When CsV(SO$_4$)$_2$ (No. 147) is calculated with HSE06, the calculated bandgap is 3.23 eV.
We ran HSE06 on KCO$_2$N$_3$ (No. 14) and found that its calculated bandgap is 4.72 eV.
We ran HSE06 on InTaF6 (R-3m) and found that its calculated bandgap is 4.82 eV.
When cobalt rhodium arsenide (CoRh$_3$As$_4$) (No. 6) is calculated with HSE06, the calculated bandgap is 0.00 eV.
When NiCO$_4$ (No. 4) is calculated with HSE06, the calculated bandgap is 3.48 eV.
When rubidium zirconate (No. 63) is calculated with HSE06, the calculated bandgap is 5.09 eV.
When Cd$_5$V$_3$O(PO$_4$)$_6$ (No. 15) is calculated with HSE06, the calculated bandgap is 3.25 eV.
When AgAsS3 (Pnma) is calculated with HSE06, the calculated bandgap is 2.07 eV.
We ran r²SCAN on Pr$_4$Si$_3$S$_{12}$ (No. 161) (remark: 4f levels left out) and found that its calculated bandgap is 2.42 eV.
We ran r²SCAN on nickel vanadium sulfide (Ni$_3$VS$_4$) (No. 215) and found that its calculated bandgap is 0.00 eV.
We ran HSE06 on Ca2Pt2Sn (Immm) and found that its calculated bandgap is 0.00 eV.
We ran HSE06 on calcium tetrafluoroborate (No. 15) and found that its calculated bandgap is 10.65 eV.
When SmErCr2O8 (F222) is calculated with r²SCAN+U (remark: 4f levels left out), the calculated bandgap is 0.37 eV.
When GdNpRu2 (P4/mmm) is calculated with r²SCAN, the calculated bandgap is 0.00 eV.
We ran HSE06 on KCaP3O9 (Pnma) and found that its calculated bandgap is 7.15 eV.
When cesium gallium bromide (Cs$_4$GaBr$_7$) (No. 5) is calculated with HSE06, the calculated bandgap is 3.72 eV.
We ran r²SCAN on CrCm$_6$Ge$_2$S$_{14}$ (No. 1) and found that its calculated bandgap is 0.61 eV.
When Cd$_2$(SO$_4$)(OH)$_2$ (No. 14) is calculated with HSE06, the calculated bandgap is 4.70 eV.
When Ag3PdF7 (Cm) is calculated with HSE06, the calculated bandgap is 1.77 eV.
We ran HSE06 on ZnGeAsP (No. 24) and found that its calculated bandgap is 1.65 eV.
We ran HSE06 on Ni2VSe3 (P21/m) and found that its calculated bandgap is 0.00 eV.
When intermetallic Ta$_4$W$_3$Fe (No. 47) is calculated with r²SCAN, the calculated bandgap is 0.00 eV.
When CNS$_2$F$_5$ (No. 2) is calculated with r²SCAN+rVV10, the calculated bandgap is 3.53 eV.
When Ge2TaNbS4 (P-6m2) is calculated with r²SCAN, the calculated bandgap is 0.00 eV.